## amorphous InGaZnO4 (cooled at 270 K/ps), O atom (bonded to 2 In, 1 Ga and 1 Zn; 3.68 Å from the defect) at an O vacancy (charge +2; the missing O was bonded to 1 In and 2 Ga; nearest metals Ga at 1.6 Å, Ga at 2.1 Å, In at 2.3 Å, In at 3.3 Å and Zn at 3.6 Å)
LAK on r2SCAN geometries results
remark: such values missed their lab check; a learned potential made the glass; includes a lasting rearrangement of the glass
¹⁷O C_Q: 2.00 MHz